Calculated properties

| Compound | Case | Theory | Remark | log10 of the relative uptake rate on Mo(110) versus TiO$_2$ at 250 °C | log10 of the relative uptake rate on Mo(110) versus TiO$_2$ at 400 °C | log10 of the relative uptake rate on Mo(110) versus TiO$_2$ at 550 °C |
|---|---|---|---|---|---|---|
| Mo(110) (clean) vs. a-TiO$_2$ (4.1 OH nm⁻²) | initial uptake of MoOCl4 with no inhibitor, precursor at 10 Pa | transition-state theory on optB88-vdW//r2SCAN+rVV10 (no better than guessing on published processes) | r2SCAN+rVV10 missed its lab check on sticking probabilities; first steps on ideal surfaces, not a film's selectivity; one patch of a glass that a learned potential made; this approach missed its lab check on selectivity; uptake on Mo(110) may be too high | 0.1 | 0.7 | 1.4 |